DFT results

With RPA@r2SCAN, we obtain for Ti3NbW2Al2 intermetallic (I4mm) an energy relative to the composition-weighted average of Ti2WAl and Nb2WAl in their P4/mmm forms of -16.57 meV/atom.